Simulation summary

Si3Ge (P-4m2) with N on 3.12% of the Ge sites (3.8×10²⁰ cm⁻³), ordered alloy, periodic array of neutral dopants, at the undoped r2SCAN lattice, site symmetry m, no spin-orbit coupling | TASK on r2SCAN geometries (remark: not checked against measurements; another form is close in energy, and other methods may prefer it) | mag. moment/dopant 1 μB | local magnetization on N 0.05 μB | spin magnetic moment on the atoms coordinating N 0.28 μB
Ni(CO)4 adsorbed on Ni-terminated δ-Ni2Si(100) (axes b < a < c) precovered with 22.9 Ni per nm², supercell area of 1.05 nm² | rev-vdW-DF2 (remark: this method missed its lab check on clean surfaces; it may split as it lands) | binding energy to the surface (negative if bound) -2.95 eV
cyclo[C(CHCH₂)CCCHCH]* → cyclo[C(CHCH)CCCHCH]* + H* on the Al-terminated (100) surface of NiAl | harmonic transition-state theory on r2SCAN+rVV10//rev-vdW-DF2 (remark: the same calculation in rev-vdW-DF2 missed its lab check on barriers) | log10(k_f/s⁻¹) at 200 °C 5.8 | log10(k_f/s⁻¹) at 300 °C 7.2 | log10(k_f/s⁻¹) at 400 °C 8.1 | log10 of the reverse reaction rate per site in s⁻¹ at unit coverages and 300 °C 4.6
(CH₃)₃CNH₂* → CH₃C(CH₂)(CH₃)NH₂* + H* on Mo(110) precovered with 2.7 CH₂CHCH₂/nm², supercell area of 1.12 nm² | RPBE//rev-vdW-DF2 (remark: the reactant is unbound in this method, so this means little) | activation energy (E_a) relative to the adsorbed reactant state 0.94 eV
Si(100)-2×1 saturated with coadsorbed OH and H (one pair per dimer, all OH on one side of the row), reaction O-H* + O-SiH2(NEt2)* → (O)2SiH2* + HNEt2 (later ligand exchange; following O-H* + SiH2(NEt2)2 → O-SiH2(NEt2)* + HNEt2; the grafted Si is bonded to one O of the surface), cell area 1.18 nm² | r2SCAN+rVV10 | change in outward electric dipole moment per cell on forming the activated complex from the unreacted surface 0.57 e Å | Hirshfeld net atomic charge of the reacting oxygen in the activated complex -0.39 e | Hirshfeld net atomic charge of the reacting hydrogen in the activated complex 0.10 e | Hirshfeld net atomic charge of the reacting silicon in the activated complex 0.42 e | Hirshfeld net atomic charge of the reacting nitrogen in the activated complex -0.06 e
C (Fd-3m), B on C's site next to O on C's site, in its lowest form at each charge | r²SCAN | relaxation volume of the defect with charge 0 3.9 Å^3 | biaxial strain coefficient of the defect formation energy ((001) plane, tensile positive), lowest value over all orientations, charge state 0 -210 meV/% | maximum dE_f/dε over defect orientations for biaxial tensile strain in the (001) plane, charge state 0 -166 meV/% | minimum ∂E_form/∂ε over orientations, uniaxial tension along [110] with lateral relaxation, charge state 0 -188 meV/% | rate of change of the formation energy with uniaxial-stress tensile strain along [110], q = 0, highest value over orientations -20 meV/%
ordered AlSb₀.₇₅As₀.₂₅ (P4̄3m), chlorine at an interstitial site (Clᵢ), ordered compound, μ_i set to the pure elements | rev-vdW-DF2 with HSE06 band edges (remark: a lower state may be missing; not checked against measurements) | defect formation energy E^f for a mid-gap Fermi level 0.22 eV | favoured charge state with the Fermi energy at the middle of the band gap -1 e
cubic Y₂O₃ (Ia3̄), aluminum dopant on an yttrium site (AlY), charge -1, spin 1/2, on the Y site with 6 O at a mean 2.28 Å, about C1 symmetry, nucleus: Al with 4 O at 1.85 to 1.89 Å, part of the defect, 3.64 Å from the atom with the most spin | HSE (remark: the isotropic part lacks core polarization) | smallest-magnitude principal value of the ²⁷Al hyperfine tensor 18.4 MHz | aluminum-27 A-tensor principal value ranked second by magnitude 18.6 MHz | principal ²⁷Al hyperfine coupling of largest magnitude 20.1 MHz
Ag (Fm-3m), Hf on Ag's site at the coherent twin boundary on (111) | PBEsol on rescaled r2SCAN geometries (VASP) (remark: not checked against measurements) | segregation energy at the site closest to the fault plane (negative = bound) 0.031 eV | minimum segregation energy among sites near the fault, negative if attractive -0.003 eV
quartz (SiO₂) (P3₂21), hafnium–hafnium complex (HfSi–HfSi), lowest-energy structure taken separately for each charge | HSE (remark: the supercell may bias an open shell's anisotropy; not checked against measurements) | formation enthalpy change ΔH_f of the defect (q = -1, E_F = E_VBM) at -1.5% hydrostatic volumetric strain 154 meV | formation enthalpy change ΔH_f of the defect (q = -1, E_F = E_VBM) at +1.5% hydrostatic volumetric strain -148 meV | ΔE_form (-2% biaxial strain, (001) plane, q = -1, E_F at VBM) 380 meV | E_form(ε = -1%) − E_form(ε = 0), uniaxial σ ∥ [100], q = -1, E_F = E_V, lowest-energy orientation 60 meV | E_form(ε = +1%) − E_form(ε = 0), uniaxial σ ∥ [100], q = -1, E_F = E_V, lowest-energy orientation -144 meV
tantalum at the Σ5 (310)[001] symmetric tilt grain boundary in fcc iridium, Γ = 1/0.94 atoms/nm² | r²SCAN (remark: not checked against measurements) | energy change on moving the solute from a substitutional site in bulk Ir to its most stable site on either fracture surface -0.32 eV
the reactant complex of the gas-phase abstraction Ru(PhEt)(chd) + F → Ru(cyclo[C(CHCH3)CHCHCHCHCH])(chd) + HF, doublet; PhEt: ethylbenzene, chd: 1,3-cyclohexadiene | PBE0-D3(BJ)//ωB97X-D3(BJ) (remark: not checked against measurements) | ΔH(298 K) relative to separated reactants -231.6 kJ/mol